Computed values

At the r²SCAN level, orthorhombic intermetallic BaPd₅Bi₃ [Cmcm, #63] shows an enthalpy of formation of -0.46 eV/atom.
According to r²SCAN, tetragonal LaIrPtGe₂ (lanthanum iridium platinum germanide) [P4/nmm, #129] has a principal component of the electric field gradient at the lanthanum site of 3.42 ×10²¹ V/m², a quadrupole asymmetry parameter for lanthanum of 0.00, an absolute value of the nuclear quadrupole coupling constant of lanthanum of 17.0 MHz and a frequency of the uppermost La NQR line of 3.65 MHz.
According to r²SCAN, orthorhombic intermetallic Y₄CoPd₃ [Pmm2, #25] has an enthalpy of formation of -0.67 eV/atom.
At the r2SCAN+rVV10 level, rhombohedral Ge1 Mg1 Te2 [R3̄m, #166] shows a hole effective mass in the ab plane of 0.70 m₀ and a hole mass parallel to the c-axis of 0.63 m₀.
At the r²SCAN level, orthorhombic intermetallic Y₂Sn [Pnma, #62] shows a reflectance at 450 nm of 47 %, a reflectance at 550 nm of 48 %, a reflectance at 633 nm of 51 % and a reflectance at 650 nm of 50 %.
At the r²SCAN level, monoclinic Cd7 H2 O22 P4 Se2 [P2₁/c, #14] shows a 4d-projected electron count per Cd site in the occupied bands of 9.9, a band center ε_4d − E_VBM of occupied Cd states of -6.28 eV, a 1s-projected electron count per H site in the occupied bands of 0.4, a band center ε_1s − E_VBM of occupied H states of -7.81 eV, a 3p-projected electron count per P site in the occupied bands of 1.1 and a band center ε_3p − E_VBM of occupied P states of -5.08 eV.
According to r²SCAN, orthorhombic intermetallic Sc₆Ni₅Zn [Cmmm, #65] has an average atomic basin volume of scandium from Bader analysis of 11.0 Å3, an average atomic basin volume of nickel from Bader analysis of 21.1 Å3 and an average atomic basin volume of zinc from Bader analysis of 20.8 Å3.
According to r²SCAN, rhombohedral intermetallic V₂W₃Cr₂ [R3̄m, #166] has an interband ε2 at 3 eV of 21 and an interband ε2 at 5 eV of 18.
According to r²SCAN, monoclinic intermetallic Ca₂Mg₃Au₂In [Cm, #8] has a calculated Eg^SOC of 0.00 eV.
According to r²SCAN, monoclinic Sr₂CuNpO₆ (strontium copper neptunium oxide) [C2/m, #12] has a splitting between the top valence band and the next same-spin band of 0.28 eV.
According to r²SCAN, ZnGa5 [P4/mmm] has a 3d-projected electron count per Zn site in the occupied bands of 10, a centroid of the occupied Zn 3d PDOS (EF = 0) of -7.83 eV, a 4s-projected electron count per Ga site in the occupied bands of 1.3, a centroid of the occupied Ga 4s PDOS (EF = 0) of -5.32 eV, a 4p-projected electron count per Ga site in the occupied bands of 1.9 and a centroid of the occupied Ga 4p PDOS (EF = 0) of -4.50 eV.
At the r²SCAN level, YHf2N3 [Immm] shows a N(EF) of 0.24 per eV per atom.